First-principles data

| crystal | symmetry | case | method | remark | surface energy [J/m2] |
|---|---|---|---|---|---|
| Nb2TaC3 | Immm | (010) face, 4.4 Å film | r2SCAN | doubtful: it includes the strain energy of another functional's geometry | 1.68 |